DFT results

[r2SCAN] tetragonal YMg4Au5 in P4/mmm: DOS at EF with SOC = 0.37 per eV per atom
[r2SCAN] LaPd4As3 in P4/mmm: Im ε_inter at ħω = 3 eV = 10, Im ε_inter at ħω = 5 eV = 6.9
[r2SCAN] tetragonal LaIrGa5 in P4/mmm: Im ε_inter at ħω = 3 eV = 15, Im ε_inter at ħω = 5 eV = 8.7
[r²SCAN+U+rVV10 shifted to the HSE06 gap] monoclinic C4H8MnN2O6 in C2/c: refractive index at 589 nm in a direction 20° from the a axis = 1.47, index of refraction along b at a wavelength of 589 nm = 1.64, principal index of refraction at λ = 589 nm with vibration direction 45° from c = 1.71